DFT results

r2SCAN gives a (010) slab of PtAu4Ag (Cmc21, no. 36) (22.1 Å thick film) a mean distance to the nearest neighbour of 2.821 Å and a shortest distance between two atoms of 2.773 Å.
r2SCAN gives a (110) slab of Pd7Al3 (C2/m, no. 12) (11.6 Å thick film) a mean distance to the nearest neighbour of 2.508 Å, a distance between the film's outermost nuclei of 10.55 Å and a shortest distance between two atoms of 2.441 Å.
r2SCAN gives a (100) slab of LaBiTe (Pnma, no. 62) (8.0 Å thick film) a mean distance to the nearest neighbour of 3.261 Å, a distance between the film's outermost nuclei of 6.559 Å and a shortest distance between two atoms of 3.143 Å.
r2SCAN gives a (001) slab of Sr2LaF8 (Immm, no. 71) (12.1 Å thick film) a mean distance to the nearest neighbour of 2.429 Å, a distance between the film's outermost nuclei of 9.972 Å and a shortest distance between two atoms of 2.352 Å.
r2SCAN predicts that a (11-20) slab of Mg4RhAu2Ag (R-3m, no. 166) (11.3 Å thick film) has a mean distance to the nearest neighbour of 2.712 Å, a distance between the film's outermost nuclei of 9.422 Å and a shortest distance between two atoms of 2.616 Å.
r2SCAN predicts that a (110) slab of RuB (I41md, no. 109) (7.0 Å thick film) has a mean distance to the nearest neighbour of 1.957 Å, a distance between the film's outermost nuclei of 5.854 Å and a shortest distance between two atoms of 1.733 Å.
HSE06 gives the (11-20) surface of InGa3PAs3 (R3m) (10.1 Å film) a mean distance to the nearest neighbour of 2.441 Å, a distance between the film's outermost nuclei of 9.125 Å and a shortest distance between two atoms of 2.347 Å.
HSE06+D3 predicts that a 2D slab of BiInTe3 (P21/m, no. 11) (thickness of 2 layers) has a mean distance to the nearest neighbour of 2.790 Å, a height between the outermost atoms of 12.80 Å and a mean spacing of the layers of 7.777 Å.
r2SCAN gives a (100) slab of Ti2Pd2In (P4/mbm, no. 127) (14.7 Å thick film) a mean distance to the nearest neighbour of 2.658 Å, a distance between the film's outermost nuclei of 12.93 Å and a shortest distance between two atoms of 2.539 Å.
r2SCAN gives a (11-20) slab of Hf2GaN (R-3m, no. 166) (7.9 Å thick film) a mean distance to the nearest neighbour of 2.321 Å, a distance between the film's outermost nuclei of 6.387 Å and a shortest distance between two atoms of 2.114 Å.
PBEsol predicts that a (0001) slab of Sr3As2 (P-3m1, no. 164) (13.5 Å thick film) has a mean distance to the nearest neighbour of 3.126 Å, a distance between the film's outermost nuclei of 10.76 Å and a shortest distance between two atoms of 3.067 Å.
r2SCAN predicts that a (100) slab of YIr3 (C2/m, no. 12) (4.3 Å thick film) has a mean distance to the nearest neighbour of 2.598 Å, a distance between the film's outermost nuclei of 2.783 Å and a shortest distance between two atoms of 2.446 Å.